First-principles data

Calculations on Se substituting for Te (site 4 of 4) in TaV3Te8 (P-6m2) (1 in 24) with r2SCAN+D3(BJ) yield a near-Fermi-level density of states (DOS, window half-width ≈ 0.4 eV) of 0.427 states/eV per atom, a degree of spin polarisation around EF of 33.82 %, a net spin magnetic moment per cell of 11.62 μ_B and a largest local spin magnetic moment μ_spin of 1.359 μ_B.
Calculations on Ti4TaC5 (#87) with BEEF-vdW yield a near-Fermi-level density of states (DOS, window half-width ≈ 0.4 eV) of 0.225 states/eV per atom.
Calculations on a Ni_Ti[0] center in CuNi3Ti2 (#164) (36-atom cell, from the pure elements) with PET-OMat-S (machine-learned potential) (remark: doubtful: the cells may differ in a second way, such as a distortion that only some of them made, so their differences needn't come from the stated change) yield a formation energy E_f of 0.08 eV.
Calculations on CoPtNiAl3 (P4/mmm) with optPBE-vdW yield a near-Fermi-level density of states (DOS, window half-width ≈ 0.4 eV) of 0.444 states/eV per atom.
With r²SCAN, we obtain for the (100) surface of Nb3TiC2N2 (#139) (6.6 Å film) a surface formation energy of 1.50 J/m^2.
Calculations on Sc3Pt4In (R-3m) with PBEsol yield a K0 of 151 GPa.
Calculations on a Sb_Ni center in rutile NiF2 (1 in 8) with PBEsol yield an energy of substitution of 0.33 eV.
Calculations on the (11-20) surface of CaGeSeO6 (P312) (9.8 Å film) with r²SCAN yield an E_vac − E_CBM of 4.81 eV.
With r²SCAN, we obtain for Ir4YMg (#216) a lattice constant a of 7.435 Å.
With HSE06, we obtain for the (110) surface of NiSn6Bi (C2/m) (10.3 Å film) a computed energy band gap of 0.00 eV.
With PBEsol, we obtain for an Au_Ag center (next to 12 Ag) in Ag4Pt (#166) (1 in 28) an energy of substitution of -0.18 eV.
With LDA, we obtain for the (010) surface of Sc3As2S (#71) (5.3 Å film) (remark: doubtful: it includes the strain energy of another functional's geometry) a surface formation energy of 0.89 J/m^2.
Calculations on a Cl_F center (2-fold site) in Ag5CaF8 (#82) (1 in 16) with LDA yield a near-Fermi-level density of states (DOS, window half-width ≈ 0.4 eV) of 0.369 states/eV per atom.
Calculations on a film with its surfaces parallel to the (10-10) planes of NbTa2P3 (about 10 Å thick ({11-20} on the underlying hexagonal axes), with W for the outermost Ta) with mBEEF yield a near-Fermi-level density of states (DOS, window half-width ≈ 0.2 eV) of 0.587 states/eV per atom.
Calculations on GaAl3Mg10Ca2 (#5) with HSE03 yield an atomic volume of 23.9 Å3/atom.
With r2SCAN+D3(BJ), we obtain for a K_Sr center in ZnCa2SrN (#47) (1 in 6) an energy of substitution of 1.52 eV.
With PBEsol, we obtain for the (10-11) surface of Al2Zn2Pd3 (#166) (10.8 Å film) a work function φ of 4.09 eV.
Calculations on a Va_Ru[0] center (site 2 of 5) in Ru5Cr (#8) (36-atom cell, Cr-rich) with r2SCAN+rVV10 yield a formation energy E_f of 2.93 eV.
Calculations on the (11-20) surface of CaLaNi4Ge2 (P-6m2) (8.1 Å film) with r²SCAN yield a surface formation energy of 1.39 J/m^2.
With WC, we obtain for WCoCa2O6 (#225) an E_f of -2.29 eV atom⁻¹.
With PBEsol, we obtain for SnGa2Fe4Ge (#139) an atomic volume of 12.3 Å3/atom.
Calculations on a Pt_Pd center in PdNbSi (#62) (1 in 8) with PET-OMat-S (machine-learned potential) yield an energy of substitution of -0.38 eV.
Calculations on a Hg_Al center (6-fold site) in Al4Bi2O9 (#55) (1 in 8) with r²SCAN yield a lattice constant a of 7.802 Å, a b-axis lattice constant of 8.360 Å, a c of 5.824 Å, an average distance from the dopant site to its 6 nearest neighbors of 2.227 Å and a volumetric strain based on volume per atom of 6.046 %.
Calculations on GaZnMg6 (#38) with r²SCAN yield a near-Fermi-level density of states (DOS, window half-width ≈ 0.4 eV) of 0.350 states/eV per atom.
Calculations on SnSc7O12 (#1) (close pair) with HSE06 yield a computed largest energy gap near the Fermi level of 2.836 eV and a computed E_gap (HOMO-LUMO) of 2.638 eV.
With r2SCAN+D3(BJ), we obtain for ZrTi3S4Se4 (Cm) an average distance from Zr to its 6 nearest neighbors of 2.590 Å and an average distance from Ti to its 6 nearest neighbors of 2.497 Å.
Calculations on a Mg_Al center in B20 AlPt (1 in 16) with PET-OMat-S (machine-learned potential) yield an energy of substitution of 0.54 eV.
With WC, we obtain for the (010) surface of Cd2MgS3 (#36) (7.1 Å film) an ionisation energy of 6.07 eV.
Calculations on an ultrathin sheet of MoWS3Se (#8) (1 layer) with HSE06+D3(BJ) (remark: doubtful) yield an ionisation energy of 6.28 eV.
With HISS, we obtain for a film with its surfaces parallel to the (10-10) planes of Cu3Ca2 (about 11 Å thick, with Eu for the outermost Ca) a total magnetic moment per atom of 0.99 Bohr magnetons per atom.
With r²SCAN, we obtain for a Zr_Nb[0] center in NbTi4ZrN6 (#156) (48-atom cell) an average outward movement of the atoms coordinating the defect site of 0.020 Å.
With PBEsol, we obtain for Ni2Pr2O3N (#69) a D_calc of 8.179 g/cm^3, a mean NN distance of 2.044 Å, a lattice constant a of 6.401 Å, a b-axis lattice constant of 7.632 Å, a c of 7.666 Å and an average distance from O to its 2 nearest neighbors of 1.930 Å.